{"formula": "BN", "sg": "F-43m", "case": "vanadium (V, which isn't a vacancy) on B's site, charge +1, spin 1/2, about D2d symmetry, nucleus: B with 4 N at 1.53 to 1.57 Å, 2.63 Å from the atom with the most spin, mean of 8 alike", "xc": "HSE06", "remark": "in a test radical the isotropic part was over 25% off the all-electron value", "smallest-magnitude ¹¹B A-tensor principal component [MHz]": 9.40, "intermediate-magnitude principal value of A(¹¹B) [MHz]": 9.86, "¹¹B principal hyperfine component A_zz (largest in magnitude) [MHz]": 14.7, "part of the ¹¹B hyperfine constant a_iso due to core-electron spin polarization [MHz]": -0.70}
{"formula": "amorphous InGaZnO4 of low density (4.75 g/cm³)", "case": "Ga atom (bonded to 4 O; to 5 O without the defect; 2.18 Å from the defect) at an O vacancy (charge +2; the missing O was bonded to 1 In, 1 Ga and 2 Zn; nearest metals Zn at 1.9 Å, Ga at 2.2 Å, In at 2.6 Å, Zn at 2.7 Å and Zn at 3.0 Å)", "xc": "HSE06 on r²SCAN geometries", "remark": "such values missed their lab check; a learned potential made the glass; includes a lasting rearrangement of the glass", "C_Q (e²qQ/h) of ⁷¹Ga [MHz]": 23.0}
{"formula": "nucleophilic cleavage by F⁻ of the Si–N bond in the Si(OH)3-NHSi(NH2)3 cluster model of Si3N4 in aqueous media", "case": "with 3 extra explicit water molecules and 1 M etchant, via an associative route", "xc": "ωB97M-V/SMD//B3LYP-D4", "remark": "this method missed its lab check; ωB97M-V's Si-N barriers are far below those from measured etch rates", "gas-phase ΔE_el part of the activation Gibbs energy at 25 °C [kJ/mol]": -73.9, "implicit solvation contribution to the free energy barrier at 25 °C [kJ/mol]": 82.0, "zero-point energy contribution to the Gibbs free energy of activation at 25 °C [kJ/mol]": 5.1, "ΔH‡_thermal (25 °C, excl. ZPE) [kJ/mol]": -4.4, "ΔG‡ − ΔH‡ at 25 °C (entropic term, −TΔS‡) [kJ/mol]": 63.4}
{"formula": "ordered Hf0.5Zr0.5O2", "sg": "No. 7", "case": "substitutional Al impurity at the Zr site complexed with a substitutional Al impurity at the Zr site, polar orthorhombic phase, Hf and Zr in alternate (001) planes, charge -1, spin 1/2, about C1 symmetry, nucleus: O with 1 Al at 1.87 Å and 1 Hf at 2.21 Å, with the most spin", "xc": "DD-PBE0 on HSE06 geometries", "remark": "this charge is never the stable one", "¹⁷O isotropic hyperfine coupling constant [MHz]": -44.2, "anisotropic ¹⁷O hyperfine coupling constant b (A∥ = a + 2b) [MHz]": -113, "¹⁷O quadrupolar coupling constant C_Q [MHz]": -12.0, "site spin magnetisation (Voronoi-cell integration) [electrons]": 0.730}
{"formula": "TaCl5 on the Si-terminated (10-12) surface of TaSi2 precovered with 17.7 Ta/nm²", "case": "simulation cell of 1.53 nm² in the surface plane", "xc": "RPBE//rev-vdW-DF2", "remark": "the same calculation in rev-vdW-DF2 missed its lab check on clean surfaces; the surface itself rearranges; an adsorbed state may be short-lived; it may split as it lands; the layer has a lower arrangement that the search missed", "binding energy to the surface (negative if bound) [eV]": -4.68, "coverage-induced change in adsorption energy from the clean surface (positive if weaker) [eV]": -4.62}
{"formula": "freestanding (100)-oriented nonpolar Pbcn ZrO2 thin film with a thickness of 6 cation layers", "case": "1 adsorbed HF per face per 29 Å² surface unit cell, indices based on a 5.0 × 5.6 × 5.2 Å unit cell", "xc": "PBEsol on r²SCAN+rVV10 geometries", "remark": "not checked against measurements; the Pbcn crystal isn't quite a minimum; the bare film is only metastable", "E_ads per HF on the clean slab (negative if exothermic) [eV]": -2.592}
{"formula": "polar orthorhombic HfO2 (space group Pca2_1) with 3.12% of the cations replaced by Al and 3.12% by P", "case": "zero stress, single Hf30AlPO64 SQS cell, homogeneous polarization switching with polar and spacer layers interchanged", "xc": "LDA", "remark": "the same calculation in r2SCAN+rVV10 missed its lab check; a more distorted form of the stress-free polar phase is lower; another path to the same state is lower; real films switch at far lower fields", "intrinsic coercive field from max. dE/dP along the path, forward switching [MV/cm]": 13.9, "E_c,int from the path's maximum slope, backward direction [MV/cm]": 15.2}
{"formula": "the transition state of the gas-phase oxidative addition Rh(C2H4)2(acac) + SiH2Cl2 → Rh(SiH2Cl)(C2H4)2(acac)Cl", "case": "singlet path; acac: acetylacetonate", "xc": "ωB97X-D3(BJ)", "Si···Cl separation in the bond undergoing cleavage [angstrom]": 2.24, "Mayer bond order of the breaking Si–Cl bond": 0.73, "d(Rh–Si) of the forming bond [angstrom]": 2.50, "Mayer bond order of the developing rhodium–silicon bond": 0.56, "d(Rh–Cl) of the forming bond [angstrom]": 2.42, "Mayer bond order of the developing rhodium–chlorine bond": 0.53}